Computed values

Within DFT (PBEsol), AlGaCu<sub>2</sub>O<sub>4</sub> [P-3m1, no. 164] is found to have an E<sub>form</sub> of -1.77 eV per atom.